Relaxed structures from a DFT study of O on Sb's site at the Al core of the 90° Shockley partial in AlSb (F-43m)

They can include metastable forms and reference structures, such as a clean host or a free molecule. Learned potentials proposed many of the starting structures, and made any amorphous part.

The defect in the dipole's cell (Al288OSb287, charge +1), relaxed in r2SCAN:
576
Lattice="21.3824 -21.4636 0.0156 23.9224 21.4636 -0.0279 0 0 17.4789" pbc="T T T"
Sb 22.27 -18.34 0.024
Al 24.772 -17.436 0.031
Sb 24.644 -14.76 0.023
Sb 17.075 -14.743 0.016
Al 19.605 -13.85 0.02
Al 27.129 -13.816 0.013
Sb 11.958 -11.172 0.025
Sb 19.566 -11.169 0.012
Sb 27.097 -11.154 0.009
Al 22.093 -10.28 0.011
Sb 22.129 -7.601 0.006
Sb 29.625 -7.616 -0.001
Al 32.134 -6.75 0.018
Al 9.372 -6.675 0.02
Al 24.653 -6.702 0.004
Sb 32.194 -4.074 0.018
Sb 9.28 -3.993 0.03
Sb 24.783 -4.022 -0.003
Al 4.17 -3.125 0.019
Al 1.23 0.45 0.036
Sb 23.01 3.125 -0.009
Sb 38.592 3.091 0.016
Al 25.552 4.038 -0.007
Al 41.119 4.041 -0.003
Al 18.102 4.082 -0.007
Sb 18.188 6.732 -0.004
Sb 25.681 6.712 -0.004
Sb 33.326 6.654 0.036
Al 20.693 7.611 -0.007
Al 28.219 7.6 0.005
Al 35.871 7.581 0.005
Sb 20.719 10.277 0.001
Sb 28.262 10.281 0.002
Al 15.727 11.126 0.02
Al 23.224 11.182 -0.006
Al 30.796 11.175 0.017
Sb 23.185 13.858 -0.008
Sb 30.771 13.861 0
Al 18.187 14.673 -0.011
Al 25.696 14.756 -0.008
Sb 25.579 17.432 -0.015
Al 20.548 18.314 -0.016
Sb 3.781 -0.459 0.105
Al 8.658 0.461 0.113
Sb 8.588 3.158 0.122
Al 33.302 3.95 0.089
Sb 15.696 13.783 0.071
Al 34.715 -3.278 0.213
Al 15.257 0.681 0.231
Al 11.165 4.019 0.199
Sb 35.249 -0.668 0.735
Al 12.906 0.367 1.231
O 12.316 3.642 1.45
Sb 37.893 -0.663 1.935
Al 13.944 4.069 1.895
Sb 13.331 -3.882 2.025
Al 13.262 -6.598 2.119
Sb 31.344 -0.5 2.126
Al 26.474 0.465 2.101
Al 7.099 4.093 2.125
Al 9.468 7.641 2.081
Sb 18.498 -18.32 2.199
Al 21.015 -17.42 2.206
Sb 20.879 -14.747 2.201
Sb 28.368 -14.717 2.187
Al 15.758 -13.886 2.201
Al 23.391 -13.854 2.201
Sb 15.752 -11.182 2.192
Sb 23.348 -11.18 2.193
Sb 30.835 -11.174 2.169
Al 33.353 -10.35 2.173
Al 18.294 -10.281 2.199
Al 25.855 -10.277 2.195
Al 10.695 -10.233 2.215
Sb 33.338 -7.705 2.185
Sb 18.336 -7.591 2.199
Sb 25.884 -7.605 2.187
Sb 10.709 -7.517 2.203
Al 20.88 -6.705 2.192
Al 28.396 -6.723 2.181
Sb 5.485 -4.003 2.212
Sb 21.015 -4.025 2.191
Sb 28.495 -4.046 2.176
Al 38.26 -3.306 2.19
Al 31.005 -3.175 2.198
Al 15.983 -3.072 2.151
Al 23.559 -3.115 2.179
Sb 23.914 -0.448 2.158
Al 19.057 0.442 2.206
Al 42.793 0.476 2.159
Sb 4.644 3.114 2.195
Sb 19.264 3.116 2.174
Sb 26.828 3.129 2.165
Al 37.187 3.898 2.198
Al 21.781 4.026 2.18
Al 29.41 4.001 2.177
Sb 37.136 6.617 2.183
Sb 14.384 6.706 2.155
Sb 21.916 6.698 2.177
Sb 29.502 6.69 2.182
Al 16.905 7.554 2.174
Al 24.431 7.61 2.181
Al 32.059 7.565 2.231
Sb 16.947 10.222 2.199
Sb 24.476 10.288 2.182
Sb 32.09 10.273 2.202
Al 19.447 11.134 2.184
Al 26.999 11.189 2.185
Sb 19.42 13.808 2.187
Sb 26.975 13.871 2.181
Al 21.912 14.728 2.179
Al 29.5 14.778 2.188
Sb 21.796 17.404 2.169
Al 24.284 18.322 2.168
Sb 23.928 20.995 2.18
Al 35.833 -6.857 2.296
Al 8.01 -3.058 2.253
Sb 16.561 -0.45 2.256
Al 5.093 0.452 2.265
Sb 34.537 3.039 2.324
Sb 35.795 -4.206 2.426
Sb 7.691 -0.386 2.434
Al 33.791 0.459 2.658
Sb 12.729 -0.32 3.875
Sb 15.313 3.15 4.125
Al 12.132 -2.961 4.236
Al 38.906 0.458 4.239
Sb 14.509 -7.516 4.338
Sb 27.593 -0.456 4.325
Sb 41.491 -0.461 4.282
Al 30.097 0.463 4.254
Al 17.89 4.001 4.274
Al 41.115 4.031 4.349
Sb 10.717 6.914 4.312
Al 20.547 18.333 4.347
Sb 22.273 -18.335 4.389
Al 24.774 -17.43 4.393
Sb 17.072 -14.754 4.381
Sb 24.634 -14.762 4.389
Al 19.604 -13.86 4.384
Al 27.127 -13.859 4.387
Sb 11.961 -11.183 4.391
Sb 19.57 -11.181 4.378
Sb 27.079 -11.196 4.379
Al 22.096 -10.289 4.378
Al 29.581 -10.325 4.36
Al 14.489 -10.229 4.367
Sb 29.577 -7.673 4.367
Sb 22.134 -7.612 4.371
Al 32.096 -6.89 4.371
Al 17.075 -6.66 4.38
Al 24.653 -6.705 4.37
Al 9.45 -6.548 4.394
Sb 32.091 -4.255 4.361
Sb 39.484 -4.104 4.403
Sb 17.176 -3.971 4.386
Sb 24.78 -4.03 4.36
Sb 9.472 -3.809 4.401
Al 4.141 -3.139 4.388
Al 19.768 -3.11 4.373
Al 27.301 -3.128 4.358
Sb 3.772 -0.467 4.39
Sb 20.157 -0.45 4.442
Al 1.248 0.459 4.364
Al 15.242 0.47 4.376
Al 22.713 0.453 4.379
Sb 23.025 3.122 4.354
Sb 30.663 3.096 4.389
Sb 38.569 3.117 4.364
Sb 8.203 3.22 4.372
Al 25.567 4.033 4.351
Sb 33.323 6.642 4.443
Sb 18.134 6.667 4.352
Sb 25.697 6.713 4.358
Al 20.649 7.569 4.354
Al 28.235 7.614 4.362
Al 35.874 7.566 4.377
Al 13.259 7.656 4.351
Sb 20.697 10.242 4.362
Sb 13.211 10.3 4.364
Sb 28.288 10.304 4.364
Al 15.732 11.11 4.392
Al 23.203 11.161 4.364
Al 30.825 11.222 4.377
Sb 15.713 13.757 4.44
Sb 23.171 13.838 4.363
Sb 30.836 13.929 4.366
Al 18.186 14.69 4.381
Al 25.68 14.74 4.362
Sb 25.557 17.416 4.355
Al 33.291 3.936 4.51
Al 34.512 -3.304 4.604
Al 8.784 0.625 4.727
Al 10.479 4.384 4.783
Sb 34.009 -0.682 5.142
Al 11.132 0.653 5.788
Sb 31.352 -0.67 6.307
Al 14.413 4.06 6.45
Sb 15.773 -11.15 6.547
Sb 18.352 -7.591 6.548
Al 13.251 -6.579 6.53
Sb 21.029 -4.032 6.544
Sb 13.3 -3.857 6.509
Al 30.957 -3.301 6.534
Al 23.571 -3.122 6.548
Sb 37.903 -0.51 6.475
Al 26.459 0.479 6.533
Al 42.777 0.461 6.473
Sb 11.929 3.131 6.521
Sb 19.172 3.12 6.47
Sb 26.812 3.142 6.544
Al 21.726 4.009 6.504
Al 29.375 4.033 6.547
Sb 14.431 6.718 6.532
Sb 21.899 6.685 6.535
Al 16.942 7.58 6.549
Al 24.422 7.593 6.538
Sb 24.469 10.272 6.545
Al 26.992 11.17 6.548
Sb 26.962 13.851 6.545
Al 21.92 14.744 6.546
Al 29.485 14.752 6.546
Sb 21.803 17.423 6.535
Al 24.293 18.336 6.54
Sb 23.955 21.014 6.522
Sb 18.474 -18.332 6.566
Al 20.998 -17.433 6.575
Sb 20.868 -14.758 6.574
Sb 28.36 -14.719 6.59
Al 23.382 -13.868 6.577
Al 15.803 -13.84 6.566
Sb 23.337 -11.193 6.568
Sb 30.826 -11.146 6.563
Al 18.314 -10.271 6.561
Al 25.844 -10.292 6.563
Al 33.347 -10.326 6.573
Al 10.695 -10.236 6.574
Sb 33.335 -7.677 6.581
Sb 25.864 -7.625 6.559
Sb 10.707 -7.521 6.573
Al 28.376 -6.762 6.556
Al 35.842 -6.85 6.636
Al 20.894 -6.707 6.555
Sb 28.445 -4.097 6.552
Sb 5.459 -4.036 6.564
Al 38.223 -3.192 6.566
Al 7.971 -3.075 6.573
Al 15.92 -3.026 6.578
Sb 23.937 -0.458 6.553
Al 4.873 0.443 6.623
Al 18.81 0.457 6.591
Sb 4.595 3.121 6.581
Al 37.286 4.02 6.586
Al 7.057 4.084 6.625
Sb 29.489 6.714 6.556
Sb 37.196 6.705 6.56
Al 32.041 7.597 6.598
Al 9.458 7.671 6.559
Sb 16.963 10.241 6.577
Sb 32.084 10.295 6.569
Al 19.466 11.133 6.55
Sb 19.439 13.798 6.551
Sb 35.808 -4.197 6.716
Sb 7.356 -0.457 6.694
Sb 16.194 -0.351 6.727
Sb 34.744 3.09 6.701
Al 35.473 0.503 7.023
Sb 11.153 -0.435 8.296
Al 11.795 -3.038 8.619
Al 39.155 0.449 8.608
Al 30.357 0.459 8.61
Al 14.496 -10.253 8.732
Sb 14.535 -7.555 8.694
Sb 22.131 -7.604 8.747
Sb 29.622 -7.608 8.748
Al 17.093 -6.687 8.73
Al 24.655 -6.705 8.747
Sb 39.477 -4.13 8.723
Sb 17.221 -4.008 8.713
Sb 24.785 -4.025 8.739
Al 19.789 -3.122 8.723
Al 27.312 -3.118 8.734
Sb 20.155 -0.459 8.704
Sb 27.766 -0.456 8.654
Sb 41.659 -0.467 8.695
Al 22.684 0.461 8.703
Sb 22.989 3.128 8.695
Sb 30.693 3.117 8.706
Sb 15.62 3.264 8.679
Al 25.537 4.037 8.715
Al 41.128 4.041 8.742
Al 10.734 4.106 8.72
Al 18.114 4.079 8.707
Sb 18.198 6.734 8.733
Sb 25.677 6.711 8.729
Sb 10.718 6.758 8.703
Al 13.223 7.611 8.722
Al 20.699 7.614 8.728
Al 28.216 7.599 8.741
Al 35.872 7.582 8.744
Sb 13.216 10.258 8.724
Sb 20.724 10.28 8.739
Sb 28.26 10.28 8.739
Al 23.227 11.185 8.732
Sb 23.187 13.861 8.731
Sb 30.769 13.861 8.74
Al 18.186 14.672 8.728
Al 25.697 14.758 8.732
Sb 25.58 17.435 8.726
Al 20.548 18.315 8.724
Sb 22.255 -18.339 8.768
Al 24.752 -17.432 8.786
Sb 24.638 -14.757 8.766
Sb 17.078 -14.743 8.757
Al 19.609 -13.852 8.763
Al 27.122 -13.818 8.768
Sb 11.958 -11.17 8.764
Sb 19.569 -11.171 8.753
Sb 27.093 -11.156 8.753
Al 22.097 -10.284 8.755
Al 29.598 -10.271 8.754
Al 32.136 -6.753 8.761
Al 9.369 -6.671 8.761
Sb 32.195 -4.076 8.759
Sb 9.277 -3.991 8.768
Al 4.171 -3.123 8.764
Al 8.663 0.424 8.824
Al 1.227 0.452 8.78
Sb 8.301 3.113 8.766
Sb 38.599 3.092 8.759
Al 33.302 3.95 8.829
Sb 33.326 6.654 8.775
Al 15.722 11.121 8.763
Al 30.794 11.175 8.756
Sb 15.693 13.779 8.811
Sb 3.776 -0.456 8.857
Al 34.716 -3.279 8.953
Al 15.096 0.675 9.03
Sb 35.249 -0.668 9.475
Al 12.743 0.661 10.138
Sb 37.893 -0.664 10.675
Sb 13.324 -3.896 10.75
Al 26.47 0.467 10.835
Al 14.386 4.156 10.848
Sb 18.51 -18.317 10.949
Sb 20.884 -14.748 10.948
Sb 28.373 -14.724 10.932
Al 15.758 -13.883 10.939
Sb 15.75 -11.178 10.926
Sb 23.351 -11.184 10.94
Sb 30.834 -11.182 10.922
Al 33.351 -10.357 10.923
Al 18.293 -10.279 10.935
Al 25.86 -10.284 10.946
Sb 33.339 -7.71 10.926
Sb 18.333 -7.589 10.931
Sb 25.885 -7.611 10.932
Sb 10.707 -7.518 10.942
Al 20.877 -6.702 10.928
Al 28.396 -6.726 10.934
Al 13.261 -6.601 10.852
Sb 21.01 -4.02 10.923
Sb 28.495 -4.048 10.921
Al 38.26 -3.306 10.93
Al 31.004 -3.176 10.938
Al 15.97 -3.071 10.882
Al 23.555 -3.111 10.914
Sb 31.343 -0.5 10.865
Sb 23.909 -0.444 10.886
Al 19.049 0.444 10.932
Al 42.797 0.478 10.903
Sb 19.294 3.117 10.892
Sb 26.815 3.132 10.894
Sb 11.949 3.157 10.857
Al 37.188 3.899 10.938
Al 21.801 4.027 10.904
Al 29.401 4.001 10.912
Al 7.071 4.082 10.93
Sb 37.136 6.618 10.921
Sb 21.923 6.701 10.914
Sb 29.498 6.69 10.92
Sb 14.456 6.794 10.921
Al 9.48 7.631 10.892
Al 16.969 7.609 10.92
Al 24.436 7.614 10.918
Sb 16.976 10.263 10.942
Sb 24.481 10.292 10.92
Sb 32.088 10.272 10.94
Al 19.473 11.16 10.924
Al 27.002 11.193 10.923
Sb 19.431 13.828 10.927
Sb 26.979 13.875 10.92
Al 21.923 14.741 10.918
Al 29.503 14.785 10.928
Sb 21.802 17.415 10.91
Al 24.291 18.33 10.911
Sb 23.934 21.003 10.93
Al 21.032 -17.42 10.967
Al 23.398 -13.859 10.955
Al 10.692 -10.233 10.953
Al 35.833 -6.859 11.038
Sb 5.493 -3.994 10.955
Al 8.02 -3.045 10.994
Sb 16.557 -0.453 10.956
Al 5.109 0.458 11.01
Sb 4.618 3.114 10.953
Al 32.056 7.564 10.969
Sb 34.536 3.039 11.064
Sb 35.795 -4.208 11.166
Sb 7.711 -0.371 11.174
Al 33.791 0.459 11.397
Sb 12.787 -0.419 12.661
Al 12.162 -3.011 12.995
Sb 41.49 -0.46 13.022
Al 30.093 0.464 12.991
Al 38.905 0.458 12.978
Sb 15.574 3.108 12.99
Sb 17.071 -14.751 13.12
Sb 24.649 -14.767 13.141
Al 19.604 -13.858 13.126
Al 27.148 -13.876 13.142
Sb 11.959 -11.185 13.129
Sb 19.568 -11.178 13.116
Sb 27.089 -11.209 13.127
Al 22.094 -10.287 13.119
Al 29.595 -10.347 13.124
Al 14.487 -10.231 13.104
Sb 29.581 -7.689 13.116
Sb 22.131 -7.609 13.108
Sb 14.507 -7.52 13.074
Al 32.094 -6.89 13.11
Al 17.074 -6.664 13.114
Al 24.65 -6.703 13.109
Al 9.451 -6.545 13.133
Sb 32.089 -4.256 13.099
Sb 39.485 -4.103 13.143
Sb 17.174 -3.976 13.113
Sb 24.776 -4.027 13.097
Sb 9.482 -3.81 13.143
Al 4.15 -3.128 13.131
Al 19.765 -3.11 13.107
Al 27.297 -3.124 13.097
Sb 3.792 -0.455 13.141
Sb 27.587 -0.452 13.062
Al 15.286 0.427 13.107
Al 1.264 0.463 13.112
Al 22.721 0.457 13.111
Sb 23.029 3.126 13.094
Sb 30.656 3.097 13.125
Sb 38.569 3.118 13.104
Sb 8.265 3.26 13.143
Al 18.067 4.011 13.073
Al 25.569 4.035 13.09
Al 41.115 4.033 13.09
Al 10.757 4.118 13.082
Sb 18.171 6.683 13.102
Sb 25.697 6.716 13.098
Sb 10.737 6.77 13.057
Al 13.228 7.645 13.108
Al 20.676 7.584 13.098
Al 28.235 7.615 13.102
Al 35.871 7.566 13.114
Sb 13.213 10.292 13.109
Sb 20.714 10.255 13.103
Sb 28.288 10.306 13.104
Al 15.732 11.11 13.135
Al 23.216 11.171 13.105
Al 30.825 11.222 13.116
Sb 23.179 13.848 13.103
Sb 30.838 13.93 13.106
Al 18.187 14.692 13.122
Al 25.688 14.749 13.102
Sb 25.567 17.424 13.096
Al 20.548 18.335 13.087
Sb 22.307 -18.329 13.154
Al 24.822 -17.435 13.186
Sb 20.169 -0.45 13.162
Al 33.285 3.936 13.247
Sb 33.32 6.642 13.181
Sb 15.714 13.757 13.182
Al 34.51 -3.305 13.343
Al 8.835 0.668 13.451
Sb 34.007 -0.683 13.882
Al 11.21 0.671 14.489
Sb 31.348 -0.669 15.045
Sb 37.9 -0.51 15.214
Al 42.778 0.462 15.211
Sb 11.942 3.153 15.247
Al 14.425 4.024 15.177
Sb 18.475 -18.331 15.306
Al 21 -17.433 15.318
Sb 20.869 -14.757 15.314
Sb 28.395 -14.732 15.344
Al 23.385 -13.867 15.318
Al 15.8 -13.838 15.305
Sb 23.337 -11.191 15.307
Sb 30.851 -11.217 15.307
Sb 15.77 -11.149 15.287
Al 18.311 -10.269 15.299
Al 25.845 -10.293 15.3
Al 33.343 -10.321 15.305
Al 10.695 -10.239 15.314
Sb 33.333 -7.674 15.318
Sb 18.35 -7.589 15.287
Sb 25.863 -7.624 15.296
Sb 10.708 -7.526 15.311
Al 28.376 -6.761 15.293
Al 20.891 -6.705 15.292
Al 13.258 -6.604 15.281
Sb 28.443 -4.096 15.289
Sb 5.474 -4.025 15.304
Sb 21.027 -4.029 15.28
Sb 13.318 -3.894 15.268
Al 30.955 -3.3 15.272
Al 38.222 -3.192 15.305
Al 7.987 -3.056 15.313
Al 15.937 -3.058 15.323
Al 23.569 -3.118 15.286
Sb 23.935 -0.454 15.292
Al 18.868 0.449 15.33
Al 26.457 0.483 15.273
Sb 19.25 3.112 15.28
Sb 26.809 3.145 15.287
Al 21.779 4.014 15.278
Al 29.373 4.033 15.287
Al 37.28 4.02 15.323
Sb 14.437 6.699 15.271
Sb 21.912 6.692 15.285
Sb 29.488 6.714 15.296
Sb 37.193 6.705 15.299
Al 9.519 7.577 15.285
Al 16.938 7.576 15.285
Al 24.432 7.599 15.283
Al 32.04 7.596 15.337
Sb 16.968 10.238 15.315
Sb 24.476 10.278 15.288
Sb 32.083 10.294 15.308
Al 19.468 11.133 15.289
Al 26.998 11.176 15.289
Sb 19.44 13.799 15.291
Sb 26.969 13.857 15.285
Al 21.922 14.745 15.285
Al 29.492 14.76 15.285
Sb 21.804 17.424 15.275
Al 24.294 18.337 15.279
Sb 23.956 21.014 15.259
Al 35.841 -6.85 15.375
Sb 7.402 -0.427 15.429
Sb 16.271 -0.391 15.438
Al 4.911 0.455 15.369
Sb 4.722 3.138 15.364
Sb 34.74 3.089 15.438
Al 7.228 4.079 15.429
Sb 35.808 -4.198 15.455
Al 35.47 0.503 15.762
Sb 11.114 -0.453 16.992
Al 39.152 0.449 17.345
Al 30.356 0.459 17.349
Sb 14.54 -7.564 17.447
Al 11.804 -3.058 17.363
Sb 27.765 -0.453 17.394
Sb 41.656 -0.468 17.43
Sb 30.693 3.117 17.446
Sb 15.592 3.286 17.439
Al 13.223 7.642 17.447
Al 14.498 -10.26 17.478
Al 29.608 -10.283 17.467
Al 17.098 -6.695 17.477
Sb 39.477 -4.129 17.463
Sb 17.232 -4.017 17.465
Al 19.799 -3.129 17.47
Al 27.31 -3.114 17.47
Sb 20.171 -0.468 17.462
Al 22.696 0.459 17.454
Sb 10.769 6.677 17.46
Sb 13.222 10.281 17.453
